First-principles data

Compound  Symmetry  System  Method  Result
GeS2  #15  carriers: holes  HSE06 with spin-orbit coupling where it matters, averaged at 300 K, over all directions  avg. mh* at the HSE06 level 1.19 mₑ
CuW2O6  #155  -  r2SCAN  mass per unit volume 8.43 g/cc; E_compound − E_competing phases 119 meV/atom; cohesive energy per atom 6.03 eV atom⁻¹; DOS(EF) 0.20 per eV per atom
TlYTe4  I4/mcm  -  HSE06  calculated minimum direct band gap 1.67 eV
CeSn7O16  #69  temperature: 300  Boltzmann equation in PET-OMat, on a structure that the potential relaxed and DFT didn't  fractional four-phonon scattering rate Γ4/Γ_tot of heat-carrying phonons at 300 K from the Boltzmann transport equation (BTE) using an ML interatomic potential 6.7 %; phonon MFP at 50% of cumulative κL at 300 K from the Boltzmann transport equation with an MLIP 37.0 nm; κ_lat (a axis, 300 K, MLIP-BTE) 11.70 W/(m·K); lattice thermal conductivity κb at 300 K from BTE calculations with an ML potential 10.45 W/(m·K); κL,c(300 K) from MLIP + phonon BTE 18.84 W/(m·K)
Hg2MoO4  #15  -  HSE06  total magnetic moment per atom 0.00 μB per atom
Y4Bi3Te3  #99  -  r2SCAN+rVV10  cell volume per atom 30.4 Å3/atom
Mg2Nb11Sb3  #25  -  r2SCAN+rVV10  modulus of rigidity (G) 55 GPa; Young's modulus of elasticity 148 GPa
CaMgSi4  #71  -  r2SCAN  heat of formation -0.10 eV atom⁻¹
Sr3PbTe4  #166  -  r2SCAN+rVV10  cell volume per atom 36.4 Å3/atom
Cs7Ag4  #12  spin-orbit: if heavy  r2SCAN  logarithmic moment ω_log of the Eliashberg spectral function at the r2SCAN level, after any spin-orbit correction 3.1 meV; electron–phonon coupling constant times mean square phonon energy (r2SCAN, including any spin–orbit correction) 4 meV²
NbGe  #62  -  r2SCAN  bulk modulus B0 141 GPa
Be2Al3SiC2N3  R3m  -  r2SCAN+rVV10  total magnetic moment per atom 0.00 μB per atom
Lu6SeS4  #12  -  r2SCAN  mass per unit volume 9.03 g/cc; E_compound − E_competing phases 9 meV/atom; cohesive energy per atom 5.49 eV atom⁻¹; DOS(EF) 0.43 per eV per atom
CaTh4P5  #87  -  r2SCAN, from the optical spectrum  free-carrier plasma energy 4.18 eV
ZrNi4Zn  #216  -  r2SCAN  cell volume per atom 12.6 Å3/atom
Rb4TeO5  #2  -  r2SCAN  modulus of rigidity (G) 20 GPa; Young's modulus of elasticity 51 GPa
GaAl2N3  #186  -  HSE06  cell volume per atom 10.7 Å3/atom
Mn6Ti5Ge7O30  #2  -  r2SCAN+U  mass per unit volume 4.50 g/cc; E_compound − E_competing phases 29 meV/atom
AgMg2AlS4  Cmmm  -  r2SCAN+rVV10  total magnetic moment per atom 0.00 μB per atom
chalcopyrite BeSiN2  -  temperature: 300  Boltzmann equation in r2SCAN  orientation-averaged phonon thermal conductivity at 300 K from r²SCAN Boltzmann transport calculations 179.03 W/(m·K); smallest principal value of the lattice thermal conductivity tensor at 300 K calculated with the r²SCAN functional 166 W/(m·K); ratio of κL in the most conductive direction to that in the least conductive at 300 K (Boltzmann transport, r²SCAN) 1.23; mean relative phonon linewidth at 300 K (BTE, r2SCAN) 0.15 %; coherence fraction κC/(κP + κC) at 300 K from r2SCAN BTE calculations 0.35 %
SnSiO4  P-1  -  r2SCAN  bulk modulus B0 101 GPa
Cu2ZnTiS4  #82  -  at 0 K, r2SCAN  largest clamped electro-optic coefficient 6.79 pm/V; clamped n³r along the optimal direction 225.3 pm/V; maximum clamped n³r/ε (ε along the applied field) 16.63 pm/V
Zr4CN  I41md  (310) surface  r2SCAN  surface formation energy 1.99 J m⁻²
Sr7LaBi6Br2  #225  -  r2SCAN+rVV10  heat of formation -1.29 eV atom⁻¹